amorphous Ga-Zn oxide (Ga:Zn = 5:1), Ga atom (bonded to 4 O; 3.91 Å from the defect) (the lower in coupling of 2 such) at interstitial H (charge -1; as H on metal; nearest metals Ga at 1.6 Å, Ga at 1.7 Å, Ga at 2.8 Å, Ga at 3.0 Å and Ga at 3.1 Å)
functional: DFT-r2SCAN
remark: such values missed their lab check; a learned potential made the glass; usually not the lowest form at this charge
⁷¹Ga C_Q: 20.6 MHz
EFG asymmetry parameter η: 0.63

AlEt3 adsorbed on bare Pd(111), coverage 0.95 per nm², intact
functional: r²SCAN+rVV10
remark: this method missed its lab check; partly dissociated, with a bond stretched by over 18%; counts from the monomer, though the vapour can be largely dimers; at best metastable, as a reacted form is lower in r2SCAN+rVV10
adsorption energy, defined as E(adsorbate/surface) − E(surface) − E(free adsorbate): -3.03 eV

4H-SiC, substitutional Ga on the Si site paired with a C self-interstitial, 4H polytype, charge 0, spin 1/2, on the quasi-cubic site of Si, about Cs symmetry, nucleus: C with 4 Si at 1.88 to 1.91 Å, 2.72 Å from the atom with the most spin, mean of 2 alike
functional: PBEsol on HSE06 geometries
A_iso(¹³C): 49.1 MHz
¹³C anisotropic hyperfine parameter b (A∥ = a + 2b): 4.33 MHz
net spin within the atom's Voronoi cell: 0.047 electrons

hydroxylated monoclinic ZrO2(-111), with 4.5 bridging OH per nm², surface O atom (bonded to 2 Zr; accepting an H bond from N; 0.4 Å below the adsorbate-free surface's top heavy atom) beside reacted Hf(NEt2)4 (turned into C16H41HfN4 (with H from the slab, on O)), coverage 0.56 per nm²
functional: PBEsol ΔSCF on r²SCAN+rVV10 geometries
remark: its lab check passed, but had no case like this; other products may be lower
E_B(O 1s) (adsorbate-free surface E_vac = 0, calibrated to one experimental line): 533.80 eV
O 1s CLS relative to the substrate component: -1.03 eV

Ni (space group No. 225), step edge parallel to [010] between (100) terraces, unreconstructed monolayer-high step modeled by a (501) vicinal slab with 8.7 Å terraces, at the Ni site having 6 neighbors within a radius of 2.94 Å
functional: DFT-PBEsol
outward displacement from the bulk position normal to the vicinal surface: -0.11 Å
mean bond-length relaxation (d − d_bulk)/d_bulk: -2.6 %
occupied d-band center relative to the Fermi level: -1.60 eV
atomic moment μ_at: 0.78 μB

polar orthorhombic HfO2 (space group No. 29), substitutional Al on the Hf site paired with substitutional N on the O site, +1 charge state, spin-1/2, at the O site with 3 Hf neighbors at an average distance of 2.10 Å, near-C1 symmetry
functional: DFT-HSE06
remark: the electron may be partly the host's own
total aluminum spin population: 0.00 electrons
total hafnium spin population: 0.01 electrons
total nitrogen spin population: 0.81 electrons
total oxygen spin population: 0.18 electrons

N replacing O, plus added H, near the interface of an amorphous Al2O3 layer on amorphous InGaZnO4, 6.5 Å from interface 1 on the amorphous InGaZnO4 side
functional: DFT-HSE06
remark: one site in one model; a metastable level; the glass itself may hold the carrier; the passivant doesn't stay bonded at the defect; includes a wider rearrangement of the stack; an unsure charge correction; its depth differs with its charge; this method missed its lab check
Fermi level above the amorphous InGaZnO4 VBM at which charge states +6 and +5 have equal formation energy: 2.27 eV
Fermi level above the amorphous InGaZnO4 VBM at which charge states +5 and +4 have equal formation energy: 1.94 eV

reaction Al(CH3CH(CH2)CH3)3* → Al(CH3CH(CH2)CH3)2* + CH3CH(CH2)CH3* on Al/Cu-terminated η2-CuAl(001) (axes b < c < a)
functional: harmonic transition-state theory on RPBE//rev-vdW-DF2
log10 of the reverse rate constant in s⁻¹ at 300 °C, per site at unit coverages: 4.8
log10 of the reactive sticking probability at 300 °C: -11.4

ordered ZnSe0.25S0.75 (space group No. 215), substitutional Te on the S site, chemically ordered alloy
functional: DFT-HSE06
d_NN(Te–Zn) at q = +1: 2.60 Å
off-center displacement of Te (charge state +1): 0.04 Å

hydroxylated bixbyite In2O3(111), with 3.4 bridging OH per nm², etch step *In + *OH + HF(g) + NH3(g) → *In-F + H2O(g) + NH3(g) (HF turning OH into H2O, with NH3 as the proton's relay), 1.78 nm² cell
functional: r²SCAN+rVV10
remark: not checked against measurements; a higher saddle may lie on the way; the barrier may be largely the molecule's release from another site; the saddle covers only a later part of the step
barrier height ΔE‡ above the adsorbed pre-reaction complex: 0.19 eV
ΔE‡ measured from the separated reactants: -1.82 eV

third transition state in the aqueous cleavage of the Si-Si bond of SiH(OH)-SiH2 in the ring SiH(OH)(SiH2)5 (a cluster model of amorphous silicon) by HF, 3 further explicit waters, etchant at 1 mol/L, associative path; at this point: 2 H transfers
functional: B3LYP-D4/C-PCM
Si(central)–Si(leaving) bond length: 4.158 Å
imaginary frequency magnitude: 878 cm⁻¹

amorphous InGaZnO_x (In/Ga/Zn molar ratio 1/2/1), Ga atom (bonded to 4 O; 3.71 Å from the defect) at interstitial H (charge -1; as a hydroxyl; nearest metals In at 2.5 Å, Zn at 2.6 Å, In at 2.7 Å, In at 2.7 Å and Zn at 2.8 Å)
functional: DFT-r2SCAN
remark: such values missed their lab check; a learned potential made the glass; it may ionize in a larger cell; metals trap two of the electrons, and in HSE06 such forms are almost never as stable as charge +1; includes a lasting rearrangement of the glass
⁷¹Ga C_Q: 21.4 MHz
EFG asymmetry parameter η: 0.38

RhSi (space group No. 62), Ga dissolved, chemical potentials bounded by the elemental phases or spontaneous vacancy formation, competing compounds not considered
functional: DFT-r2SCAN
remark: this method missed its lab check
equilibrium E_a for Si-vacancy-assisted diffusion from the ground-state site, Rh-rich: 2.18 eV
equilibrium activation energy Q for diffusion via Si vacancies in the Si-rich limit, measured from its lowest-energy site: 3.87 eV

gas-phase ion-pair formation e⁻ + Hf(NMe2)3(O2CH) → Hf(NMe2)2(O2CH)⁺ + NMe2⁻ + e⁻
functional: r²SCAN-D4//ωB97X-D3(BJ)
remark: not checked against measurements
thermochemical threshold at 0 K: 8.68 eV

amorphous InGaZnO_x (In/Ga/Zn molar ratio 3/2/1), O atom (bonded to 4 In; 3.33 Å from the defect) at interstitial H (charge +1; as a hydroxyl; nearest metals In at 2.5 Å, In at 2.5 Å, In at 2.6 Å, In at 3.1 Å and Ga at 3.3 Å)
functional: DFT-r2SCAN
remark: not checked against measurements; a learned potential made the glass; without the cell's charged background, about 0.2 eV higher per unit of positive charge; with the core hole its sign may differ
initial-state contribution to the O 1s binding energy shift from the average over O atoms in the defect-free film: 0.07 eV
O 1s binding energy shift in the initial-state approximation, relative to the same atom without the defect: 0.15 eV

diamond-cubic Ge (space group Fd-3m), vacancy of Ge next to interstitial F, at the measured lattice, charge -3, atom: Ge with 4 Ge at 2.47 to 3.07 Å and 1 F at 2.67 Å, 2.0 Å from the defect
functional: r²SCAN ΔSCF
remark: such values missed their lab check; one k-point can split like atoms by about 0.3 eV
ΔE_B(Ge 2p) relative to the perfect crystal: -1.28 eV
Ge 2p initial-state CLS vs. defect-free bulk: -1.25 eV
screening contribution to the Ge 2p binding-energy shift with respect to the pristine crystal: -0.03 eV

GaN, substitutional F on the N site paired with substitutional Fe on the Ga site, charge +1, spin 2, about Cs symmetry, nucleus: Ga with 4 N at 1.91 to 1.96 Å, 3.22 Å from the atom with the most spin, mean of 2 alike
functional: PBEsol on HSE06 geometries
e²qQ/h for ⁶⁹Ga: 6.95 MHz
net spin within the atom's Voronoi cell: 0.014 electrons

Pt(111)/w-AlN(0001)/Pt(111) capacitor in short circuit, 8 cation planes thick, fcc Pt strained to fit the film, abrupt single-domain model, with 1 N added for each outermost cation at its top interface, polarized toward the top interface, at the interface that the polarization points away from
functional: r²SCAN+rVV10
remark: not checked against measurements; an electrode reconstructed
d(outermost film cations–first electrode plane): 2.62 Å
interface-plane rumpling on the electrode side: 0.34 Å
net Bader charge on the half of the electrode adjacent to the interface: 1.06 e/nm²
average Bader charge of the film's outermost N atoms: -1.95 e
maximum vertical offset Δz of the film's N from its outermost cations (positive toward the electrode): 0.51 Å

amorphous Ga2O3, O atom (bonded to 3 Ga at 1.79 to 1.99 Å) (the higher in coupling of 2 such), non-defective cell, melt-quench realization 6
functional: r²SCAN with semicore states
remark: such values missed their lab check; a learned potential made the glass
¹⁷O QCC (C_Q): 5.72 MHz

Mo2C (space group Pbcn), interstitial Pd
functional: optB86b-vdW on r²SCAN geometries
remark: not checked against measurements
dissolution energy of Pd, referenced to bulk Pd: 5.18 eV

gas-phase ion-pair formation e⁻ + Te(OiPr)2 → Te(OiPr)⁻ + OiPr⁺ (rearranged) + e⁻
functional: CCSD(T)//ωB97X-D3(BJ)
remark: not checked against measurements
thermochemical threshold at 0 K: 6.35 eV

fully NH-covered TiN(111), with NH on the N sites that continue the bulk lattice, C atom (in C6H18N3Ti; bonded to 3 H and N; one of 2 alike) of the adsorbed product of the step N-Ti(NEtMe)3* + NH3 → N-Ti(NH2)(NEtMe)2* + HNEtMe (earlier: Ti(NEtMe)4 binds at N-H and loses NEtMe as HNEtMe), areal coverage of 1.08 per square nanometer
functional: PBEsol ΔSCF on r²SCAN+rVV10 geometries
remark: not checked against measurements; an idealized termination; the product may have lower forms; the hole is probably overscreened in this small cell
core-level C 1s binding-energy shift (relative to C bonded to 3 H and N in gaseous Ti(NEtMe)4, a mean over 4 such atoms, after adding the adsorbate-free surface's work function): -2.35 eV

a free-standing (100) film of 6 cation layers cut from rutile (P42/mnm) TiO2, 2×2 cell, with 1 × (3 O replaced by 2 N) on each face per 54 Å² cell
functional: r²SCAN+rVV10
remark: not checked against measurements
magnitude of the in-plane cation–anion polar displacement at the film center: 0.037 Å
absolute out-of-plane polar displacement of the cations with respect to the anions at mid-film: 0.001 Å

Rh(C2H4)2(acac) on Rh(111) with 6.4 CH3 nm⁻² preadsorbed, 1.57 nm² cell, acac: acetylacetonate
functional: optB88-vdW//rev-vdW-DF2
remark: the same calculation in rev-vdW-DF2 missed its lab check on clean surfaces
energy of adsorption (negative = exothermic): -1.30 eV

single B atom adsorbed on Cu(110)
functional: transition-state theory on r²SCAN+rVV10
remark: this method missed its lab check on barriers; the adatom is metastable, as it's lower once it enters or rearranges the surface
rate constant k_hop(25 °C) per path, easiest direction: 1.6e+09 s⁻¹
rate constant k_hop(100 °C) per path, easiest direction: 9.2e+09 s⁻¹
rate constant k_hop(250 °C) per path, easiest direction: 6.6e+10 s⁻¹
rate constant k_hop(400 °C) per path, easiest direction: 2e+11 s⁻¹

the reaction SiFI2* → SiFI* + I* on Si/Ti-terminated C54-TiSi2(131) (axes a < b < c)
functional: r²SCAN+rVV10//rev-vdW-DF2
remark: the same calculation in rev-vdW-DF2 missed its lab check
E_a from the adsorbed reactant: 0.07 eV

migration of ruthenium in the plane of the coincidence interface between Cu(111) and the Ti-terminated (111) face of TiN, 4:3 coincidence cell, rotation angle 30°, TiN strained by -2.4% and -2.4%
functional: DFT-r2SCAN
remark: this method missed its lab check; an idealized interface
activation energy for diffusion along [-101] (including any defect formation energy): 1.71 eV
activation energy for diffusion along [1-21] (including any defect formation energy): 1.71 eV

amorphous InGaZnO_x (In/Ga/Zn molar ratio 5/1/3), In atom (bonded to 5 O at 2.05 to 2.38 Å), non-defective cell, melt-quench realization 5
functional: LAK on r²SCAN geometries
remark: such values missed their lab check, which had only other elements; a learned potential made the glass; the sign means little, as η is near 1
quadrupole coupling constant C_Q of ¹¹⁵In: -247 MHz

p(2×2) asymmetric-dimer phase of bare Si(100), band of the rock of CH3 bonded to C (mixed with the C-C stretch of CH3 bonded to C; rock of CH3 bonded to N; the lower in wavenumber of 2 such; 3 modes per cell) at the reacting site after the step Hf(NEtMe)4 → Hf(NEtMe)3* + NEtMe*, A_cell = 1.2 nm²
functional: DFT-PBEsol
remark: not checked against measurements; the product may have lower forms; rough, from few k-points
IR intensity per cell summed over both in-plane directions: 22 km/mol

amorphous In-Ga mixed oxide with a molar In-to-Ga ratio of 2:1, Ga atom (bonded to 5 O at 1.84 to 2.11 Å), non-defective cell, melt-quench realization 5
functional: LAK on r²SCAN geometries
remark: such values missed their lab check; a learned potential made the glass
⁷¹Ga C_Q: 18.0 MHz

ZnSe (space group No. 216), substitutional Cu on the Zn site at the Se-core 30° Shockley partial, 1/6⟨112⟩ Burgers vector, ⟨110⟩ line direction, (111) glide plane, lowest-energy core among those tried, defects 16.0 Å apart along the line
functional: HSE06 on r²SCAN geometries
remark: the same calculation in r2SCAN missed its lab check in Si; only the best place tried, as it's hardly bound or is repelled; the core shifts or is rebuilt, so it depends on the defects' spacing; includes the potential of a charged line, which depends on the cell
defect–dislocation interaction energy at E_F = E_g/2 above the VBM, attraction counted as positive, charge +1 at the core and -1 in bulk: 0.12 eV

a-As2Se3, reaction Se-Se + H2O → Se-OH + H-Se of one molecule with one Se-Se bond, at one typical 2.37 Å bond, attacked Se bonded to 1 Se and 1 As, leaving Se bonded to 1 Se and 1 As at 101° to the bond
functional: rev-vdW-DF2 on r²SCAN+rVV10 geometries
remark: barely checked against measurements; a learned potential made the glass; probably about 0.2 eV too low, to judge by coupled cluster on molecules
transition-state energy relative to the gas-phase molecule and pristine glass: 1.29 eV
barrier height from the molecule's lowest-energy configuration adjacent to the bond: 1.58 eV